First-principles data

In-Ga-O in the amorphous phase (In:Ga at. ratio 3:1), In atom (with a share of the trapped electrons; neighbours O at 2.14, 2.31, 2.31 and 2.45 Å; nearest metal In at 2.91 Å; 4.28 Å from the defect) at interstitial H (charge -1; as a hydroxyl; nearest metals Ga at 2.7 Å, Ga at 2.7 Å, In at 2.8 Å, In at 2.8 Å and Ga at 3.2 Å); LAK on r2SCAN geometries (remark: such values missed their lab check, which had only other elements; a learned potential made the glass; metals trap two of the electrons, and in HSE06 such forms are almost never as stable as charge +1; includes a lasting rearrangement of the glass; the sign means little, as η is near 1); ¹¹⁵In quadrupolar coupling constant C_Q: -338 MHz; asymmetry parameter η of the electric field gradient tensor: 0.97
In-Zn-O in the amorphous phase (In:Zn at. ratio 2:1), In atom (bonded to 5 O; 3.67 Å from the defect) at interstitial H (charge +1; as a hydroxyl; nearest metals Zn at 2.4 Å, In at 2.6 Å, In at 2.8 Å, In at 2.9 Å and In at 3.0 Å); HSE06 on r2SCAN geometries (remark: such values missed their lab check, which had only other elements; a learned potential made the glass; the structure isn't a minimum in HSE06); ¹¹⁵In quadrupolar coupling constant C_Q: -100 MHz